low-density a-InGaZnO4 model with ρ = 4.75 g·cm⁻³, O atom (neighbours Ga at 1.89 Å (which has 4 O), In at 2.10 Å (4 O), In at 2.14 Å (3 O); 2.63 Å from the defect) at an O vacancy holding one H (charge 0; as H on metal; the missing O was bonded to 2 In and 1 Ga; nearest metals Ga at 1.6 Å, In at 2.3 Å, In at 3.2 Å, Ga at 3.3 Å and In at 3.6 Å) by LAK on r²SCAN geometries (remark: not checked against measurements; a learned potential made the glass; this form is never the stable one in HSE06) -> A_iso(¹⁷O) -109 MHz, oxygen-17 principal hyperfine parameter A of smallest magnitude -97.0 MHz, principal value of A(¹⁷O) with the second-largest magnitude -98.0 MHz, largest-magnitude principal value of the ¹⁷O hyperfine tensor -131 MHz
a-TiO2 (4.1 OH/nm²), reaction Ru(tmm)(CO)3 → Ru(tmm)(CO)2* + CO (Ru(tmm)(CO)3 = tricarbonyl(trimethylenemethane)ruthenium) at a full inhibitor layer of pyridine (bound by pyridine + H* → C5H6N*; 1.4 per nm²), in-plane cell area 1.46 nm², pressure of the gas 10 Pa by transition-state theory on ωB97M-V//r²SCAN+rVV10 (remark: not checked against measurements; an unconfirmed saddle; one patch of a glass that a learned potential made; the reference layer relaxed to a lower form; with estimated vibrations) -> activation energy of the reaction from the adsorbed state, from the local Arrhenius slope at 250 °C 1.55 eV, base-10 logarithm of the unimolecular rate constant from the adsorbed state in s⁻¹ at 250 °C -2.2, log10 of the reverse rate constant in s⁻¹ at 250 °C 6.1, base-10 logarithm of the reactive sticking coefficient, 250 °C -13.3